{"compound": "pristine monoclinic HfO₂(1̄11)", "system": "ligand transfer O* + Hacnac → O-H* + acnac* (acnac = 4-iminopent-2-en-2-olate), which hands acnac to a top Hf atom (originally bonded to 6 O), 1.31 nm² cell", "method": "r2SCAN+rVV10", "remark": "not checked against measurements", "E_ads before reaction (negative = bound) [eV]": -2.22, "E(product) − E(separated reactants) [eV]": -2.29, "reaction energy for the most stable surface form found, from separated reactants to product [eV]": -2.60}